{"compound": "monoclinic hafnium oxide", "space_group": "P2₁/c", "system": "V_Hf-Sn_Hf associate", "method": "r2SCAN", "remark": "Sn_Hf–v_Hf(-4) may not be converged; Sn_Hf–v_Hf can rearrange into a lower defect", "metastable transition level above valence band (-3/-4) [eV]": 1.25, "metastable transition level above valence band (-4/-5) [eV]": 4.44}